Al3Cu5 (P2/m, #10) by SevenNet-0 (machine-learned potential) → shear modulus (VRH average) 33.64 GPa, polycrystalline Young's modulus (Hill) 93.07 GPa, Poisson's ratio (Hill) 0.383, aggregate compressional wave velocity V_P 5.247 km/s, speed of sound (shear waves, polycrystal) 2.282 km/s, Debye temperature from elastic constants 327.9 K